hexagonal YNiP (space group P6_3/mmc)
functional: DFT (r2SCAN)
electrons per atom (filled shells, Y 4d): 2.1
band centre from the Fermi level (filled shells, Y 4d): -2.92 eV
electrons per atom (filled shells, Ni 3d): 8.9
band centre from the Fermi level (filled shells, Ni 3d): -2.07 eV
electrons per atom (filled shells, P 3p): 4.0
band centre from the Fermi level (filled shells, P 3p): -3.96 eV

monoclinic Sr3Ce2ZrN6 (space group C2/m)
functional: r2SCAN shifted to the HSE06 gap
refractive index at long wavelengths: 2.79
electronic permittivity: 7.81
refractive index at 589 nm: 3.47
birefringence at long wavelengths: 0.242
birefringence at 589 nm: 0.299
onset of direct absorption at 1 per μm: 1.89 eV

BaNiUS4 (space group P-1)
functional: hybrid DFT (HSE06)
calculated band gap: 1.49 eV

Sr3CaPtO6 (space group R-3c)
functional: r2SCAN shifted to the HSE06 gap
refractive index at 589 nm (across c): 2.05
refractive index at 589 nm (along c): 2.11